Relaxed structures from a DFT study of interstitial Ni at the C core of the basal 90° Shockley partial in SiC (P63mc)

They can include metastable forms and reference structures, such as a clean host or a free molecule. Learned potentials proposed many of the starting structures, and made any amorphous part.

The defect in the dipole's cell (C448NiSi448, charge -2), relaxed in r2SCAN:
897
Lattice="19.5304 -20.1947 -1.4829 17.7455 20.1947 1.5496 0 0 12.3107" pbc="T T T"
Si 5.28 -2.261 -0.05
C 19.088 -17.973 -0.008
Si 20.881 -17.348 -0.005
C 20.972 -15.453 0.009
C 15.685 -15.426 0.002
Si 17.456 -14.804 0.007
Si 22.764 -14.827 0.016
C 17.496 -12.911 0.022
C 22.809 -12.921 0.032
Si 15.733 -12.279 0.021
Si 21.037 -12.288 0.029
C 10.428 -10.411 0.026
C 15.736 -10.4 0.034
C 21.051 -10.393 0.041
Si 13.963 -9.78 0.034
Si 19.272 -9.763 0.041
Si 24.617 -9.746 0.049
C 8.648 -7.94 0.011
C 13.946 -7.905 0.048
Si 10.418 -7.335 0.032
C 10.405 -5.481 0.049
C 31.81 -5.323 0.036
Si 6.924 -4.842 -0.015
Si 28.181 -4.569 0.04
C 6.973 -2.977 -0.046
C 33.731 -2.817 0.013
C 28.173 -2.598 0.015
Si 31.963 -2.15 0
Si 26.381 -12.312 0.051
C 26.396 -10.396 0.053
C 19.255 -7.869 0.053
C 24.617 -7.831 0.059
C 29.971 -7.829 0.052
Si 15.704 -7.268 0.056
Si 21.026 -7.233 0.058
Si 26.401 -7.175 0.061
C 15.663 -5.393 0.075
C 20.978 -5.344 0.072
C 26.387 -5.257 0.07
Si 12.135 -4.798 0.063
Si 17.407 -4.735 0.074
Si 22.746 -4.693 0.078
C 12.069 -2.907 0.085
C 17.308 -2.846 0.092
C 22.633 -2.802 0.099
Si 10.287 -2.353 0.136
Si 15.515 -2.229 0.093
Si 20.81 -2.189 0.093
Si 26.224 -2.066 0.107
C 15.331 -0.345 0.136
C 20.591 -0.307 0.106
Si 13.476 0.24 0.131
Si 18.793 0.316 0.098
Si 24.047 0.364 0.147
C 25.822 -0.223 0.228
C 9.643 -0.548 0.492
C 8.151 -0.571 1.208
C 29.638 -0.193 1.379
Si 18.23 -17.335 1.531
C 18.32 -15.443 1.545
Si 14.827 -14.779 1.543
Si 20.1 -14.813 1.55
Si 7.766 -7.34 1.546
C 7.774 -5.486 1.535
C 4.403 -2.885 1.494
C 30.999 -2.763 1.548
Si 7.842 -2.401 1.49
Si 2.681 -2.219 1.491
Si 34.659 -2.189 1.548
Si 29.21 -2.04 1.524
C 2.848 -0.321 1.476
C 34.868 -0.296 1.521
Si 4.64 0.297 1.464
Si 36.663 0.329 1.533
Si 31.409 0.381 1.471
C 4.878 2.19 1.486
C 31.584 2.273 1.522
Si 6.715 2.788 1.5
Si 33.351 2.878 1.534
Si 28.165 3.014 1.537
C 6.791 4.692 1.522
C 12.203 9.769 1.548
Si 10.427 10.435 1.542
Si 15.773 10.399 1.549
C 15.796 12.302 1.535
C 21.097 12.283 1.543
Si 17.58 12.927 1.535
Si 22.869 12.891 1.546
Si 12.239 12.971 1.532
C 17.637 14.819 1.52
C 22.898 14.766 1.53
Si 19.426 15.449 1.519
Si 14.094 15.481 1.516
C 19.537 17.345 1.497
Si 17.794 17.991 1.495
C 23.637 -15.464 1.558
C 14.854 -12.895 1.558
C 20.146 -12.914 1.565
C 25.478 -12.938 1.587
Si 13.088 -12.272 1.558
Si 18.379 -12.286 1.564
Si 23.705 -12.292 1.576
C 13.085 -10.405 1.569
C 18.388 -10.398 1.576
C 23.722 -10.388 1.585
Si 11.311 -9.798 1.565
Si 16.614 -9.769 1.577
Si 21.941 -9.755 1.583
Si 27.289 -9.746 1.594
C 11.3 -7.934 1.572
C 16.595 -7.884 1.591
C 21.931 -7.853 1.595
C 27.296 -7.819 1.598
Si 13.054 -7.291 1.583
Si 18.357 -7.247 1.594
Si 23.71 -7.209 1.599
Si 29.079 -7.169 1.59
C 13.019 -5.417 1.6
C 18.308 -5.362 1.61
C 23.672 -5.313 1.613
C 29.093 -5.237 1.581
Si 9.539 -4.897 1.598
Si 14.757 -4.753 1.606
Si 20.065 -4.716 1.614
Si 30.923 -4.66 1.573
Si 25.451 -4.642 1.617
C 14.655 -2.863 1.624
C 19.953 -2.826 1.63
C 25.357 -2.748 1.643
Si 12.861 -2.259 1.635
Si 18.148 -2.205 1.629
Si 23.498 -2.153 1.64
C 17.957 -0.32 1.644
Si 21.432 0.336 1.646
C 10.487 2.1 1.623
C 15.957 2.195 1.623
C 21.257 2.229 1.62
C 26.43 2.389 1.62
Si 12.299 2.756 1.614
Si 17.713 2.832 1.614
Si 22.995 2.875 1.621
C 12.229 4.662 1.584
C 17.619 4.724 1.593
C 22.925 4.762 1.598
C 28.178 4.869 1.551
Si 8.605 5.291 1.567
Si 14.016 5.318 1.584
Si 19.383 5.363 1.592
Si 24.668 5.43 1.59
Si 29.945 5.448 1.552
C 8.626 7.222 1.556
C 13.988 7.23 1.569
C 19.34 7.257 1.576
C 24.644 7.304 1.577
C 29.952 7.321 1.566
Si 12.198 7.852 1.56
Si 17.558 7.874 1.571
Si 22.872 7.896 1.576
Si 28.179 7.924 1.568
C 17.549 9.766 1.556
C 22.857 9.771 1.564
Si 21.089 10.397 1.558
Si 26.398 10.39 1.568
C 9.537 -3.067 1.658
C 12.551 -0.383 1.686
C 23.219 -0.28 1.676
Si 16.147 0.3 1.651
Si 10.655 0.203 1.816
Si 26.638 0.531 1.803
Si 7.438 0.203 2.819
C 5.566 -0.36 2.938
Si 28.816 0.541 2.887
C 6.986 -2.988 3.04
Si 5.309 -2.256 3.018
C 32.239 -0.266 3.021
Si 2.023 0.321 3.014
C 7.654 2.109 3.003
C 2.209 2.214 3.021
Si 4.02 2.833 3.023
C 16.884 17.357 3.039
C 19.083 -17.971 3.071
Si 20.876 -17.343 3.074
C 15.684 -15.426 3.08
C 20.969 -15.449 3.088
Si 17.455 -14.804 3.085
Si 22.76 -14.822 3.095
C 17.495 -12.91 3.1
C 22.806 -12.918 3.111
Si 15.732 -12.278 3.099
Si 21.035 -12.286 3.107
Si 26.383 -12.311 3.128
C 10.429 -10.411 3.103
C 15.734 -10.4 3.111
C 21.05 -10.392 3.119
C 26.397 -10.395 3.131
Si 13.961 -9.778 3.109
Si 19.272 -9.762 3.118
Si 24.618 -9.746 3.127
C 8.647 -7.945 3.09
C 13.942 -7.9 3.12
C 19.256 -7.868 3.13
C 24.618 -7.831 3.136
C 29.971 -7.827 3.13
Si 10.42 -7.347 3.114
Si 15.7 -7.261 3.127
Si 21.027 -7.232 3.135
Si 26.401 -7.175 3.139
C 10.411 -5.499 3.134
C 15.652 -5.379 3.142
C 20.979 -5.343 3.149
C 26.388 -5.257 3.148
C 31.81 -5.322 3.114
Si 6.927 -4.853 3.068
Si 12.14 -4.811 3.145
Si 17.4 -4.73 3.147
Si 28.182 -4.569 3.118
C 33.73 -2.817 3.091
C 28.173 -2.598 3.092
Si 31.963 -2.15 3.078
Si 34.025 0.345 3.056
C 34.196 2.237 3.073
C 29.007 2.397 3.06
Si 9.531 2.688 3.135
Si 15.024 2.807 3.149
Si 30.761 2.939 3.066
C 9.515 4.626 3.114
C 14.935 4.703 3.127
C 20.281 4.739 3.135
C 25.547 4.832 3.13
C 30.81 4.816 3.087
Si 5.912 5.342 3.057
Si 11.313 5.287 3.118
Si 16.711 5.347 3.127
Si 22.036 5.382 3.133
Si 27.302 5.465 3.098
C 11.305 7.214 3.102
C 16.67 7.247 3.112
C 21.998 7.27 3.117
C 27.295 7.329 3.105
Si 9.525 7.864 3.092
Si 14.882 7.864 3.105
Si 20.221 7.882 3.113
Si 25.521 7.915 3.113
C 9.534 9.787 3.083
C 14.879 9.765 3.091
C 20.207 9.766 3.099
C 25.512 9.778 3.108
Si 13.102 10.409 3.085
Si 18.436 10.399 3.093
Si 23.739 10.39 3.102
C 13.123 12.322 3.073
C 18.453 12.295 3.077
C 23.738 12.263 3.088
Si 14.916 12.938 3.072
Si 20.229 12.915 3.079
C 14.971 14.834 3.058
C 20.278 14.802 3.064
Si 22.057 15.417 3.066
Si 16.771 15.46 3.057
Si 22.747 -4.692 3.155
C 12.081 -2.929 3.177
C 17.29 -2.839 3.161
C 22.634 -2.802 3.176
Si 10.312 -2.393 3.223
Si 15.489 -2.222 3.163
Si 20.812 -2.187 3.169
Si 26.225 -2.066 3.184
C 15.265 -0.338 3.179
C 20.597 -0.305 3.182
Si 13.42 0.269 3.205
Si 18.802 0.32 3.17
Si 24.05 0.365 3.224
C 13.244 2.164 3.161
C 18.621 2.214 3.155
C 23.87 2.259 3.164
Si 20.369 2.851 3.154
Si 25.575 2.964 3.157
C 25.825 -0.223 3.306
C 9.886 -0.561 3.516
C 8.29 -0.551 4.233
C 2.904 -0.319 4.533
C 29.636 -0.193 4.457
Si 4.735 0.293 4.5
Si 31.408 0.381 4.549
C 4.915 2.187 4.545
Si 18.228 -17.334 4.609
C 23.641 -15.467 4.627
C 18.319 -15.442 4.623
Si 14.827 -14.779 4.621
Si 20.099 -14.812 4.628
C 14.854 -12.896 4.635
C 20.145 -12.913 4.643
Si 13.088 -12.273 4.635
Si 18.378 -12.285 4.641
C 13.087 -10.406 4.645
Si 11.312 -9.802 4.645
Si 7.769 -7.343 4.626
C 7.78 -5.489 4.616
C 4.422 -2.876 4.566
C 30.999 -2.763 4.626
Si 7.888 -2.385 4.551
Si 2.698 -2.216 4.563
Si 34.657 -2.189 4.627
Si 29.209 -2.041 4.602
C 34.864 -0.295 4.601
Si 36.656 0.331 4.613
C 31.583 2.273 4.6
Si 6.764 2.768 4.55
Si 33.35 2.879 4.612
Si 28.165 3.014 4.615
C 6.807 4.681 4.589
C 28.178 4.869 4.629
Si 8.618 5.286 4.638
Si 29.945 5.448 4.63
C 8.629 7.221 4.63
C 13.99 7.234 4.647
C 29.953 7.32 4.644
Si 12.201 7.858 4.64
Si 17.559 7.875 4.649
Si 28.179 7.923 4.645
C 12.204 9.773 4.626
C 17.549 9.767 4.634
C 22.857 9.769 4.642
Si 10.427 10.437 4.62
Si 15.774 10.401 4.628
Si 21.088 10.396 4.636
Si 26.398 10.386 4.647
C 15.796 12.303 4.613
C 21.096 12.281 4.621
Si 17.58 12.926 4.614
Si 22.869 12.887 4.624
Si 12.239 12.971 4.61
C 17.636 14.818 4.599
C 22.9 14.76 4.61
Si 19.425 15.447 4.6
Si 14.094 15.481 4.594
C 19.533 17.343 4.583
Si 17.792 17.991 4.578
C 17.971 19.888 4.562
C 25.48 -12.941 4.66
Si 23.706 -12.293 4.653
C 18.387 -10.397 4.653
C 23.723 -10.389 4.663
Si 16.613 -9.768 4.652
Si 21.941 -9.755 4.661
Si 27.29 -9.745 4.672
C 11.303 -7.941 4.653
C 16.593 -7.88 4.663
C 21.932 -7.854 4.672
C 27.296 -7.819 4.676
Si 13.057 -7.296 4.661
Si 18.357 -7.246 4.669
Si 23.71 -7.209 4.677
Si 29.079 -7.169 4.668
C 13.025 -5.426 4.678
C 18.306 -5.361 4.681
C 23.672 -5.313 4.69
C 29.093 -5.237 4.659
Si 9.546 -4.907 4.68
Si 14.761 -4.755 4.684
Si 20.064 -4.716 4.688
Si 30.922 -4.66 4.651
Si 25.451 -4.642 4.695
C 9.561 -3.078 4.742
C 14.666 -2.864 4.703
C 19.951 -2.825 4.702
C 25.358 -2.748 4.721
Si 12.878 -2.262 4.722
Si 18.146 -2.204 4.697
Si 23.5 -2.153 4.717
C 17.951 -0.319 4.699
Si 16.14 0.303 4.699
Si 21.437 0.337 4.72
C 10.51 2.09 4.71
C 15.952 2.199 4.688
C 21.259 2.23 4.696
C 26.43 2.389 4.698
Si 12.31 2.762 4.695
Si 17.713 2.834 4.687
Si 22.996 2.875 4.699
C 12.236 4.669 4.663
C 17.62 4.725 4.67
C 22.925 4.763 4.675
Si 14.021 5.324 4.663
Si 19.384 5.363 4.669
Si 24.669 5.43 4.667
C 19.341 7.258 4.654
C 24.645 7.304 4.655
Si 22.872 7.895 4.654
C 12.6 -0.379 4.778
C 23.222 -0.279 4.753
Si 10.718 0.189 4.946
Si 26.636 0.531 4.884
Si 7.507 0.209 5.896
C 5.613 -0.356 6.005
Si 28.815 0.541 5.965
C 19.088 -17.972 6.145
Si 20.882 -17.346 6.145
Si 6.94 -4.838 6.144
C 7.018 -2.964 6.111
Si 5.333 -2.249 6.09
C 32.236 -0.265 6.099
Si 2.046 0.321 6.072
Si 34.022 0.346 6.134
C 7.679 2.11 6.075
C 2.217 2.214 6.087
C 29.006 2.397 6.138
Si 4.031 2.829 6.083
Si 30.76 2.938 6.144
Si 5.917 5.336 6.125
C 14.97 14.834 6.136
C 20.283 14.804 6.141
Si 22.065 15.423 6.142
Si 16.77 15.46 6.135
C 16.881 17.357 6.118
C 20.972 -15.451 6.163
C 15.684 -15.426 6.158
Si 17.455 -14.804 6.163
Si 22.765 -14.827 6.169
C 17.496 -12.91 6.178
C 22.808 -12.921 6.187
Si 15.733 -12.279 6.177
Si 21.037 -12.287 6.185
Si 26.382 -12.312 6.203
C 10.429 -10.412 6.182
C 15.736 -10.401 6.188
C 21.051 -10.393 6.196
C 26.396 -10.395 6.208
Si 13.963 -9.782 6.187
Si 19.272 -9.763 6.195
Si 24.618 -9.746 6.205
C 8.649 -7.944 6.17
C 13.946 -7.907 6.196
C 19.255 -7.869 6.206
C 24.617 -7.831 6.214
C 29.971 -7.828 6.208
Si 10.423 -7.349 6.195
Si 15.702 -7.264 6.203
Si 21.027 -7.233 6.212
Si 26.401 -7.175 6.217
C 10.418 -5.503 6.216
C 15.659 -5.384 6.216
C 20.978 -5.344 6.224
C 26.387 -5.257 6.226
C 31.81 -5.323 6.192
Si 12.149 -4.82 6.223
Si 17.407 -4.733 6.223
Si 22.747 -4.693 6.232
Si 28.181 -4.569 6.196
C 17.306 -2.843 6.234
C 33.729 -2.817 6.169
C 28.173 -2.598 6.17
Si 15.514 -2.225 6.237
Si 20.813 -2.188 6.242
Si 31.961 -2.15 6.156
C 15.326 -0.339 6.237
Si 18.804 0.319 6.235
C 13.267 2.166 6.23
C 18.62 2.213 6.227
C 34.195 2.237 6.151
C 23.869 2.259 6.243
Si 9.556 2.692 6.215
Si 15.036 2.812 6.226
Si 20.368 2.85 6.23
Si 25.574 2.964 6.235
C 9.522 4.631 6.188
C 14.942 4.708 6.206
C 20.281 4.739 6.212
C 25.547 4.832 6.208
C 30.81 4.816 6.165
Si 11.319 5.292 6.196
Si 16.715 5.349 6.205
Si 22.036 5.382 6.211
Si 27.302 5.465 6.176
C 11.307 7.218 6.18
C 16.673 7.249 6.19
C 21.998 7.27 6.195
C 27.295 7.329 6.183
Si 9.526 7.866 6.168
Si 14.884 7.867 6.184
Si 20.222 7.882 6.191
Si 25.521 7.915 6.191
C 9.535 9.788 6.159
C 14.88 9.767 6.169
C 20.207 9.767 6.178
C 25.512 9.777 6.187
Si 13.102 10.41 6.164
Si 18.437 10.4 6.171
Si 23.739 10.389 6.18
C 13.123 12.322 6.151
C 18.455 12.296 6.156
C 23.74 12.262 6.167
Si 14.915 12.939 6.15
Si 20.232 12.916 6.157
C 12.103 -2.941 6.254
C 22.634 -2.802 6.251
Si 10.34 -2.392 6.307
Si 26.224 -2.066 6.263
C 20.598 -0.306 6.251
Si 13.51 0.269 6.26
Si 24.048 0.364 6.303
C 25.822 -0.223 6.385
C 9.954 -0.553 6.602
C 8.332 -0.537 7.345
C 29.634 -0.192 7.536
C 4.426 -2.873 7.632
Si 7.92 -2.366 7.637
Si 2.7 -2.214 7.632
C 2.903 -0.318 7.597
Si 4.731 0.294 7.557
Si 31.406 0.382 7.628
C 4.908 2.187 7.608
Si 6.748 2.768 7.61
C 17.985 19.889 7.629
Si 18.232 -17.336 7.685
C 23.643 -15.472 7.704
C 18.321 -15.443 7.7
Si 14.827 -14.779 7.699
Si 20.101 -14.814 7.705
C 14.855 -12.895 7.713
C 20.147 -12.915 7.72
C 25.481 -12.944 7.737
Si 13.089 -12.273 7.713
Si 18.379 -12.286 7.719
Si 23.707 -12.295 7.73
C 13.087 -10.406 7.724
C 18.389 -10.399 7.731
C 23.723 -10.39 7.74
Si 11.313 -9.802 7.724
Si 16.614 -9.77 7.729
Si 21.941 -9.756 7.738
Si 27.289 -9.747 7.749
C 11.304 -7.94 7.734
C 16.595 -7.885 7.74
C 21.931 -7.854 7.749
Si 7.771 -7.333 7.704
Si 13.062 -7.304 7.738
Si 18.358 -7.249 7.746
Si 29.078 -7.17 7.746
C 7.786 -5.475 7.696
C 29.092 -5.237 7.736
Si 30.922 -4.66 7.728
C 30.998 -2.763 7.704
Si 34.659 -2.189 7.703
Si 29.208 -2.04 7.68
C 34.868 -0.295 7.674
Si 36.663 0.33 7.683
C 31.582 2.273 7.678
Si 33.35 2.879 7.691
Si 28.164 3.014 7.693
C 6.804 4.681 7.657
C 12.244 4.673 7.74
C 17.622 4.725 7.749
C 28.178 4.869 7.707
Si 8.613 5.295 7.705
Si 14.025 5.325 7.741
Si 19.385 5.364 7.748
Si 24.668 5.43 7.745
Si 29.945 5.448 7.708
C 8.627 7.226 7.703
C 13.992 7.235 7.724
C 19.342 7.258 7.733
C 24.644 7.303 7.733
C 29.953 7.32 7.722
Si 12.201 7.856 7.719
Si 17.559 7.875 7.728
Si 22.872 7.896 7.732
Si 28.179 7.923 7.723
C 12.204 9.771 7.705
C 17.549 9.767 7.713
C 22.858 9.77 7.721
Si 10.427 10.436 7.699
Si 15.774 10.4 7.707
Si 21.09 10.398 7.714
Si 26.398 10.387 7.726
C 15.797 12.303 7.692
C 21.1 12.285 7.699
Si 17.581 12.927 7.692
Si 22.874 12.893 7.702
Si 12.239 12.971 7.688
C 17.638 14.819 7.676
C 22.91 14.77 7.686
Si 19.428 15.449 7.675
Si 14.093 15.481 7.672
C 19.539 17.345 7.653
Si 17.796 17.992 7.651
C 27.296 -7.82 7.753
Si 23.709 -7.209 7.755
C 13.038 -5.441 7.751
C 18.31 -5.364 7.758
C 23.671 -5.313 7.768
Si 9.557 -4.896 7.761
Si 14.773 -4.765 7.761
Si 20.067 -4.718 7.765
Si 25.45 -4.642 7.772
C 9.587 -3.069 7.824
C 14.699 -2.878 7.776
C 19.959 -2.828 7.779
C 25.356 -2.748 7.799
Si 12.921 -2.276 7.789
Si 18.159 -2.208 7.773
Si 23.497 -2.154 7.795
C 12.738 -0.394 7.786
C 17.981 -0.323 7.77
C 23.215 -0.28 7.831
Si 16.187 0.299 7.765
Si 21.429 0.335 7.799
C 10.535 2.102 7.784
C 15.966 2.194 7.763
C 21.255 2.229 7.774
C 26.429 2.388 7.776
Si 12.328 2.768 7.768
Si 17.719 2.834 7.764
Si 22.994 2.874 7.777
C 22.924 4.762 7.753
Si 10.906 0.201 7.979
Si 26.635 0.531 7.962
Si 7.452 0.223 9.011
Si 28.813 0.541 9.045
C 5.563 -0.353 9.072
Si 2.041 0.319 9.14
C 7.63 2.124 9.137
C 19.089 -17.973 9.222
Si 20.884 -17.349 9.223
C 20.974 -15.454 9.241
C 15.685 -15.426 9.235
Si 17.456 -14.805 9.241
Si 22.766 -14.829 9.247
C 8.65 -7.941 9.247
Si 6.941 -4.818 9.22
C 7.013 -2.934 9.184
C 33.73 -2.817 9.246
C 28.172 -2.598 9.248
Si 5.318 -2.241 9.159
Si 31.962 -2.15 9.233
C 32.239 -0.265 9.176
Si 34.025 0.345 9.209
C 2.218 2.211 9.162
C 34.197 2.237 9.228
C 29.007 2.397 9.216
Si 9.483 2.707 9.248
Si 4.032 2.824 9.157
Si 30.76 2.939 9.222
C 9.502 4.64 9.249
C 30.81 4.816 9.243
Si 5.918 5.332 9.2
Si 9.524 7.86 9.245
C 9.534 9.785 9.237
C 14.879 9.763 9.249
Si 13.101 10.409 9.242
Si 18.438 10.401 9.249
C 13.124 12.321 9.229
C 18.456 12.297 9.233
C 23.742 12.268 9.245
Si 14.916 12.939 9.228
Si 20.234 12.919 9.234
C 14.97 14.834 9.213
C 20.286 14.807 9.217
Si 22.068 15.428 9.216
Si 16.771 15.461 9.211
C 16.884 17.357 9.192
C 17.497 -12.911 9.255
C 22.809 -12.922 9.264
Si 15.733 -12.279 9.254
Si 21.037 -12.289 9.262
Si 26.382 -12.315 9.282
C 10.428 -10.411 9.26
C 15.736 -10.401 9.266
C 21.051 -10.394 9.274
C 26.396 -10.397 9.285
Si 13.963 -9.781 9.267
Si 19.272 -9.764 9.273
Si 24.617 -9.747 9.282
C 13.946 -7.905 9.279
C 19.255 -7.869 9.285
C 24.617 -7.832 9.292
C 29.971 -7.829 9.286
Si 10.423 -7.342 9.274
Si 15.705 -7.27 9.282
Si 21.026 -7.233 9.29
Si 26.4 -7.176 9.294
C 10.422 -5.494 9.297
C 15.667 -5.396 9.294
C 20.978 -5.344 9.304
C 26.387 -5.257 9.304
C 31.81 -5.323 9.27
Si 12.167 -4.835 9.295
Si 17.413 -4.739 9.301
Si 22.746 -4.693 9.311
Si 28.181 -4.569 9.273
C 12.152 -2.985 9.32
C 17.322 -2.852 9.313
C 22.633 -2.802 9.331
Si 15.536 -2.24 9.318
Si 20.811 -2.19 9.324
Si 26.223 -2.066 9.34
C 15.4 -0.354 9.297
C 20.592 -0.307 9.336
Si 13.598 0.22 9.309
Si 18.795 0.315 9.325
C 13.292 2.151 9.292
C 18.617 2.21 9.309
C 23.867 2.259 9.32
Si 15.046 2.807 9.302
Si 20.366 2.848 9.31
Si 25.573 2.963 9.313
C 14.942 4.703 9.285
C 20.281 4.737 9.291
C 25.547 4.832 9.285
Si 11.305 5.278 9.266
Si 16.714 5.348 9.285
Si 22.036 5.381 9.289
Si 27.301 5.464 9.254
C 11.304 7.209 9.257
C 16.672 7.248 9.268
C 21.998 7.27 9.273
C 27.295 7.329 9.261
Si 14.881 7.861 9.263
Si 20.222 7.883 9.27
Si 25.521 7.915 9.269
C 20.208 9.768 9.255
C 25.512 9.778 9.265
Si 23.74 10.393 9.258
Si 10.422 -2.359 9.365
Si 24.045 0.364 9.381
C 10.409 -0.546 9.524
C 25.819 -0.224 9.462
C 29.637 -0.193 10.613
Si 4.688 0.288 10.643
Ni 11.601 0.623 10.645
C 4.416 -2.873 10.71
Si 7.845 -2.324 10.738
Si 2.69 -2.216 10.709
C 7.887 -0.439 10.657
C 2.876 -0.321 10.674
Si 31.409 0.381 10.705
C 4.898 2.18 10.696
Si 6.735 2.766 10.705
C 6.798 4.678 10.741
Si 14.093 15.481 10.749
C 19.539 17.345 10.725
Si 17.796 17.992 10.725
C 17.983 19.888 10.702
Si 18.233 -17.337 10.763
C 23.641 -15.471 10.785
C 18.322 -15.444 10.777
Si 14.828 -14.779 10.776
Si 20.102 -14.815 10.782
C 14.855 -12.895 10.791
C 20.147 -12.916 10.798
C 25.48 -12.943 10.816
Si 13.089 -12.272 10.791
Si 18.38 -12.286 10.797
Si 23.706 -12.295 10.808
C 13.087 -10.406 10.803
C 18.389 -10.399 10.809
C 23.723 -10.39 10.818
Si 11.312 -9.801 10.801
Si 16.614 -9.77 10.809
Si 21.941 -9.756 10.816
Si 27.289 -9.748 10.827
C 11.304 -7.938 10.811
C 16.594 -7.884 10.822
C 21.931 -7.854 10.828
C 27.296 -7.82 10.831
Si 7.771 -7.329 10.778
Si 13.06 -7.298 10.823
Si 18.358 -7.249 10.827
Si 23.709 -7.209 10.832
Si 29.078 -7.17 10.823
C 7.782 -5.469 10.768
C 13.037 -5.43 10.844
C 18.309 -5.365 10.842
C 23.671 -5.313 10.846
C 29.093 -5.237 10.814
Si 9.542 -4.86 10.823
Si 14.787 -4.78 10.842
Si 20.066 -4.718 10.846
Si 30.922 -4.66 10.806
C 30.999 -2.763 10.782
Si 34.66 -2.189 10.78
Si 29.209 -2.04 10.757
C 34.87 -0.296 10.752
Si 36.664 0.329 10.761
C 10.224 2.059 10.843
C 31.584 2.273 10.755
Si 12.326 2.712 10.85
Si 17.712 2.828 10.847
Si 33.351 2.878 10.768
Si 28.164 3.014 10.77
C 12.208 4.628 10.816
C 17.62 4.721 10.827
C 22.924 4.762 10.831
C 28.178 4.869 10.785
Si 8.608 5.284 10.787
Si 14.012 5.304 10.818
Si 19.384 5.361 10.826
Si 24.668 5.43 10.823
Si 29.945 5.448 10.785
C 8.626 7.218 10.784
C 13.982 7.22 10.802
C 19.341 7.256 10.81
C 24.644 7.304 10.81
C 29.953 7.321 10.799
Si 12.196 7.851 10.795
Si 17.559 7.875 10.805
Si 22.872 7.897 10.81
Si 28.179 7.923 10.801
C 12.202 9.768 10.782
C 17.549 9.767 10.79
C 22.858 9.771 10.798
Si 10.426 10.434 10.776
Si 15.774 10.4 10.784
Si 21.091 10.4 10.792
Si 26.398 10.389 10.803
C 15.797 12.303 10.769
C 21.102 12.288 10.776
Si 17.581 12.927 10.768
Si 22.876 12.899 10.779
Si 12.239 12.97 10.766
C 17.638 14.819 10.753
C 22.912 14.779 10.762
Si 19.427 15.45 10.75
Si 25.45 -4.642 10.85
C 9.545 -3.005 10.863
C 14.729 -2.917 10.861
C 19.956 -2.827 10.862
C 25.356 -2.748 10.877
Si 12.96 -2.319 10.858
Si 18.152 -2.21 10.861
Si 23.497 -2.154 10.874
C 13.014 -0.521 10.872
C 17.959 -0.325 10.87
C 23.215 -0.28 10.91
Si 16.149 0.291 10.876
Si 21.428 0.334 10.88
C 15.954 2.189 10.852
C 21.255 2.228 10.853
C 26.429 2.388 10.853
Si 22.994 2.874 10.855
Si 9.591 0.133 11.005
Si 26.636 0.531 11.037
Si 28.815 0.541 12.122
C 5.403 -0.361 12.229
Si 7.164 0.227 12.187
Si 2.034 0.316 12.23
C 2.215 2.209 12.245
Si 4.026 2.824 12.246
C 32.24 -0.266 12.254
Si 34.027 0.345 12.287
C 7.563 2.117 12.283
C 34.198 2.236 12.305
C 29.007 2.397 12.293
Si 30.761 2.939 12.299
C 30.81 4.816 12.321
Si 5.915 5.335 12.284
Si 27.301 5.465 12.331
C 11.301 7.204 12.334
C 16.67 7.246 12.344
C 27.295 7.329 12.338
Si 9.523 7.858 12.324
Si 14.88 7.859 12.338
Si 20.221 7.882 12.346
Si 25.521 7.916 12.346
C 9.534 9.784 12.315
C 14.879 9.762 12.323
C 20.208 9.768 12.331
C 25.512 9.779 12.341
Si 13.101 10.408 12.318
Si 18.437 10.4 12.326
Si 23.741 10.394 12.335
C 13.123 12.321 12.306
C 18.455 12.296 12.31
C 23.742 12.27 12.321
Si 14.916 12.938 12.305
Si 20.232 12.918 12.311
C 14.971 14.834 12.29
C 20.282 14.806 12.294
Si 22.063 15.427 12.293
Si 16.771 15.46 12.288
C 16.885 17.357 12.269
C 13.269 2.157 12.417
C 18.617 2.211 12.389
C 23.868 2.259 12.398
Si 9.45 2.694 12.387
Si 15.035 2.804 12.39
Si 20.366 2.848 12.388
Si 25.574 2.964 12.39
C 9.489 4.629 12.352
C 14.936 4.7 12.361
C 20.28 4.737 12.368
C 25.547 4.832 12.363
Si 11.298 5.271 12.353
Si 16.71 5.345 12.359
Si 22.035 5.381 12.366
C 21.998 7.27 12.35
C 17.978 19.887 13.785
